First-principles data

NaBiSe₂(210) slab (No. 92) / r2SCAN+rVV10 / surface energy 0.40 J/m²
Lu₄Sb₃Se(010) slab (No. 65) / r2SCAN / surface energy 0.61 J/m²
TaVTc2 (Fm-3m), (221) surface / r2SCAN / surface energy 3.37 J/m²
L10 FeNi(101) slab / r2SCAN / surface energy 2.34 J/m²
TlAgBi2Se4 (R-3m), (01-15) surface / r2SCAN+rVV10 / surface energy 0.46 J/m²
LiMgBi(130) slab (No. 65) / r2SCAN (remark: perhaps lowered by a distortion) / surface energy 0.19 J/m²
BaAg₂Se₂(011) slab (No. 62) / r2SCAN+rVV10 / surface energy 0.68 J/m²
Pb₂S₅(201) slab (No. 5) / r2SCAN+rVV10 / surface energy 0.52 J/m²
Tm₃S₄(201) slab (No. 65) / r2SCAN / surface energy 0.61 J/m²
LiBeSb (R3m), (0001) surface / r2SCAN+rVV10 / surface energy 0.67 J/m²
LiIn₃As₂Se₂(114) slab (No. 115) / r2SCAN+rVV10 / surface energy 0.62 J/m²
AlSiCN (P3m1), (0001) surface / r2SCAN+rVV10 (remark: may be polar) / surface energy 3.81 J/m²
Ag₂PS₃(013) slab (No. 14) / r2SCAN / surface energy 0.32 J/m²
ScInO(101̄4) slab (No. 166) / r2SCAN / surface energy 0.66 J/m²
ScNb₄B₆P₂(101̄5) slab (No. 187) / r2SCAN / surface energy 2.33 J/m²
ilmenite-type TiSnO₃(0001) slab / r2SCAN+rVV10 / surface energy 0.13 J/m²
CaB₂C₁₄(131) slab (No. 42) / r2SCAN (remark: may be polar) / surface energy 1.64 J/m²
Cs₄Te₃S₃(111̄) slab (No. 1) / r2SCAN+rVV10 / surface energy 0.27 J/m²
LiMg₅Sn₅VN₁₂(021) slab (No. 7) / r2SCAN (remark: may be polar) / surface energy 1.71 J/m²
TaNbRe(105) slab (No. 107) / PBEsol / surface energy 3.27 J/m²
AgCuAl₂S₄(103) slab (No. 121) / r2SCAN / surface energy 0.55 J/m²
Ir₈Pt₈BeSi₇(100) slab (No. 216) / r2SCAN / surface energy 2.25 J/m²
PbTi3O7 (P21/m), (011) surface / r2SCAN / surface energy 0.70 J/m²
LiGaGeSi₄As₂(011̄6) slab (No. 156) / r2SCAN+rVV10 (remark: perhaps lowered by a distortion) / surface energy 0.99 J/m²